1. Zr4PtCu (I422, #97): LDA enthalpy of formation -0.48 eV per atom
2. ordered ZrNb0.5Ta0.5N2 (Pmm2, #25): r2SCAN+rVV10 enthalpy of formation -1.63 eV per atom
3. HfNb2TaN4 (P3m1, #156): HSE06 enthalpy of formation -1.34 eV per atom
4. BaAlGaTe4 (P-42m, #111): MACE-MPA-0 (machine-learned potential) enthalpy of formation -0.88 eV per atom
5. Ti3Fe (Immm, #71): HSE06 enthalpy of formation 0.06 eV per atom
6. Ga2AlBP4 (R3m, #160): HSE06 (remark: doubtful: it includes the strain energy of another functional's geometry) enthalpy of formation -0.36 eV per atom
7. Ca2IrCuN2 (Pmmm, #47): PET-OMat-S (machine-learned potential) enthalpy of formation -0.62 eV per atom
8. Mg3AgCu2 (P4/mmm, #123): HSE06 enthalpy of formation -0.14 eV per atom
9. TiTaMoRu (P4mm, #99): r2SCAN enthalpy of formation -0.43 eV per atom
10. PtGeS2Se (C2/m, #12): r2SCAN (remark: doubtful: it includes the strain energy of another functional's geometry) enthalpy of formation -0.44 eV per atom
11. Zr2MoSi6 (C222, #21): PBEsol enthalpy of formation -0.61 eV per atom
12. Y4Se3SCl4 (Fmm2): r2SCAN (remark: doubtful: it includes the strain energy of another functional's geometry) enthalpy of formation -2.42 eV per atom